formula & case & method & E(ε) − E(0) [meV atom⁻¹] & half-trace of the in-plane stress tensor (compression negative) [GPa] \\
\hline
wurtzite MgSe & (11-20)-plane biaxial strain: +3.6% & PET-OMat-S (machine-learned potential) & 15.10 & 2.506 \\
1T-SnS2 & (0001)-plane biaxial strain: -1.5% & rev-vdW-DF2 & 4.877 & -2.249 \\